When Mo(acac)3(ads) → Mo(acac)2(ads) + acac(ads) on C2H5-precovered Mo(110) (3.4 C2H5/nm²) (1.75 nm² cell, acac: acetylacetonate) is calculated with rev-vdW-DF2, the Mo-O distance in the transition state (breaking bond) is 2.92 Å, the magnitude of the transition state's imaginary frequency (rigid slab) is 52 cm-1, the net Bader charge on the adsorbate in the transition state is -2.39 e and the zero-point correction to the forward barrier is 0.03 eV.